DFT results

crystal  space group  system  theory  remark  result
Ti2CoPt2CuAl2  P-4m2  -  r2SCAN  -  largest sphere-integrated spin magnetic moment 1.71 μ_B
CeAuIn  P6̄2m, #189  -  r2SCAN  -  logarithmic volume derivative of the magnetic moment 0.23; bulk modulus of elasticity 77.8 GPa
ScZn₁₁Ga  C2/m, #12  -  r2SCAN  -  wavelength of the reflectance dip 700 nm; R_min at the reflectivity dip 64 %
Cs3MoReO8  R3m  -  r2SCAN  -  in-plane (ab) hole effective mass 40 m_e
MnAgAuZn  F4̄3m, #216  -  r2SCAN  -  average partial charge on manganese by Bader partitioning 0.91 e; average partial charge on silver by Bader partitioning -0.30 e; average partial charge on gold by Bader partitioning -1.01 e; average partial charge on zinc by Bader partitioning 0.40 e
Ba2GaGe  P21/m  -  r2SCAN  -  average volume per atom 34 A^3/atom
La₂Au₄InAl₃  P4̄m2, #115  -  r2SCAN  metallic, and in good metals electrons carry most of the heat  Pugh's ductility index (B/G) 2.78; speed of longitudinal sound waves 3.89 km/s; speed of sound (transverse waves) 1.92 km/s; average sound speed v_avg 2.15 km/s; ΘD 230 K; κph,min 0.55 W/mK
Ti₂TaRh₃  P4/mmm, #123  -  r2SCAN  -  imaginary part of the interband dielectric function at 0.5 eV 76; imaginary part of the interband dielectric function at 0.75 eV 45; imaginary part of the interband dielectric function at 1 eV 32; imaginary part of the interband dielectric function at 1.25 eV 28; imaginary part of the interband dielectric function at 1.5 eV 27; imaginary part of the interband dielectric function at 2 eV 24
Zr₁₂TiIn₃  P4/mmm, #123  -  r2SCAN  -  G-modulus 49.4 GPa; Young's modulus of elasticity 127 GPa; Poisson's ratio σ 0.29; crystallographic density Dx 6.94 g cm⁻³; bulk modulus of elasticity 98.6 GPa; AU 0.92
Eu₂AgSi₃  Fddd, #70  -  r2SCAN  -  Js 1.22 T; spin polarization of the density of states at the Fermi level 80 %
C12H19NO6  P21  -  r2SCAN+rVV10 shifted to the HSE06 gap  -  direct absorption onset at α = 1 μm⁻¹ 5.09 eV; calculated excess of the optical onset over the energy gap 0.00 eV; direct absorption onset at α = 10 μm⁻¹ 5.46 eV; direct absorption coefficient at 589 nm 0.00 per μm; ideal solar cell efficiency for a 0.5 μm thick absorber with direct absorption only 0.0 %
IrBe₅  F4̄3m, #216  recoil-free γ-ray resonance absorption by iridium-193  r2SCAN  -  Ir isomer shift relative to Ir metal 0.27 mm/s; quadrupole splitting (QS) at the Ir site 0.00 mm/s